Calculated properties

compound & system & theory & remark & result \\
\hline
SiO$_2$/4H-SiC(11$\bar{2}$0) structure after nitridation & Si atom (bonded to 1 N at 1.78 Å and 3 C at 1.86 to 1.91 Å; 4.7 Å from the defect's centre; 2.2 Å into the 4H-SiC from the interface) at interstitial H (charge -1; 6.8 Å into the 4H-SiC from the interface) in a stack & r2SCAN ΔSCF on HSE06 geometries & atoms' shifts narrowly missed their lab check; one small model of the interface; the frozen core made Si's shifts 12% too large in test molecules & Si 2p XPS peak shift toward higher binding energy relative to the mean line inside defect-free 4H-SiC 0.00 eV \\
nitrided SiO2 on Si(001) & Si atom (bonded to 2 O at 1.62 to 1.66 Å and 2 Si at 2.34 Å; bonded to the added O; 1.3 Å into the Si from the interface) at a regular Si-Si bond with added O (charge 0; 1.1 Å into the Si from the interface) in a stack & PBEsol ΔSCF on HSE06 geometries & atoms' shifts narrowly missed their lab check; one small model of the interface; the frozen core made Si's shifts 12% too large in test molecules & binding-energy shift of the Si 2p photoemission line from its mean position in the defect-free Si interior 1.57 eV; Si 2p core-level shift in the initial-state approximation, relative to the average for atoms inside the silicon in the absence of the defect 0.91 eV; ΔBE(Si 2p), final-state term, w.r.t. mean line inside defect-free Si 0.66 eV \\